Calculated properties

DFT-r2SCAN predicts that the (10-1) surface of Li2HfS3 (C2/m) has a specific surface energy of 0.47 J m⁻². DFT-r2SCAN gives the (10-11) surface of TiO (P-62m) a specific surface energy of 1.73 J m⁻². DFT-PBEsol predicts that a (100) slab of SrNiIn4 (Cmcm) (no spin) has a specific surface energy of 0.87 J m⁻². r2SCAN+rVV10 predicts that the (100) surface of tetragonal TlInSe2 (I4/mcm) has a specific surface energy of 0.34 J m⁻². r2SCAN+U+rVV10 gives a (110) slab of Rb3Mn2Cl7 (I4/mmm) a specific surface energy of 0.34 J m⁻². r2SCAN+rVV10 gives the (110) surface of MgCdZn2Se4 (I-42m) a specific surface energy of 0.54 J m⁻². DFT-r2SCAN gives a (101) slab of Sc5Si6 (Cmmm) a specific surface energy of 1.22 J m⁻². r2SCAN+rVV10 gives the (301) surface of Ta4W (I4/m) a specific surface energy of 3.34 J m⁻². r2SCAN+rVV10 predicts that a (001) slab of cobaltite (CoAsS) (no spin) (remark: may be polar) has a specific surface energy of 1.49 J m⁻². DFT-r2SCAN gives a (110) slab of Y2MoO6 (C2/c) a specific surface energy of 0.90 J m⁻². DFT-r2SCAN gives the (123) surface of Ag2MgGeO4 (I-4) (remark: may be polar) a specific surface energy of 1.05 J m⁻². DFT-r2SCAN gives a (213) slab of HoIrSi3 (I4mm) a specific surface energy of 1.44 J m⁻². DFT-r2SCAN gives a (113) slab of YPd5As (P4/mmm) a specific surface energy of 1.36 J m⁻². DFT-r2SCAN predicts that a (110) slab of Na2Ti6O13 (C2/m) has a specific surface energy of 0.88 J m⁻². DFT-r2SCAN gives a (001) slab of Sc4GeSe3 (I4/mmm) a specific surface energy of 0.65 J m⁻². DFT-r2SCAN gives a (10-10) slab of V2SnC MAX phase (P63/mmc) (remark: perhaps lowered by a distortion) a specific surface energy of 1.55 J m⁻².